We ran PBEsol on Sr$_{5}$Ca [P$\bar{6}$2m, hexagonal] and found that its bulk elastic modulus is 13 GPa.
When Ti3MoC4 [I4/mmm] is calculated with PBEsol, the bulk elastic modulus is 297 GPa.
When CaPtZn3 [Cmcm] is calculated with PBEsol, the bulk elastic modulus is 80 GPa.
When BaIrNiZn [R3m, rhombohedral] is calculated with MACE-MPA-0 (machine-learned potential), the bulk elastic modulus is 70 GPa.
We ran MACE-MPA-0 (machine-learned potential) on Sc$_{6}$Zr$_{3}$SO$_{2}$ [C2/m, monoclinic] and found that its bulk elastic modulus is 93 GPa.
We ran Stillinger-Weber (force field) on ZnHg$_{2}$Te$_{3}$ [Cmc2$_{1}$, orthorhombic] and found that its bulk elastic modulus is 45 GPa.
We ran rVV10 on BiSbSSe$_{2}$ [P2/m, monoclinic] and found that its bulk elastic modulus is 39 GPa.
When Ba$_{2}$AgSbO$_{6}$ [I4/m, tetragonal] is calculated with r2SCAN, the bulk elastic modulus is 113 GPa.
We ran EAM (force field) on AgPd$_{7}$Al [Imm2, orthorhombic] and found that its bulk elastic modulus is 164 GPa.
We ran PET-MAD-S 1.6 (machine-learned potential) on HfSnS$_{4}$ [Imma, orthorhombic] and found that its bulk elastic modulus is 44 GPa.
When MoBr$_{2}$Cl$_{2}$ [C2/m, monoclinic] is calculated with rVV10, the bulk elastic modulus is 25 GPa.
When NiBi$_{2}$ [Pa$\bar{3}$, cubic] is calculated with MACE-MPA-0 (machine-learned potential), the bulk elastic modulus is 61 GPa.
We ran PET-OMat-S (machine-learned potential) on LaGa$_{3}$ [C2/m, monoclinic] and found that its bulk elastic modulus is 64 GPa.
We ran SevenNet-0 (machine-learned potential) on Sc6GeS5 [C2/m] and found that its bulk elastic modulus is 89 GPa.
We ran PBEsol on Ba3Sr3Ir3AlGa2 [Cm] and found that its bulk elastic modulus is 24 GPa.
We ran MACE-MPA-0 (machine-learned potential) on Ca4ZnAl [P4/mmm] and found that its bulk elastic modulus is 24 GPa.